According to r²SCAN+rVV10 with HSE06 band edges, a ZnTe (110)/ScAl$_{3}$C$_{3}$ (0001) heterostructure has a hole barrier from the film into the substrate of 0.0320 eV and an electron barrier from the substrate into the film of 1.34 eV.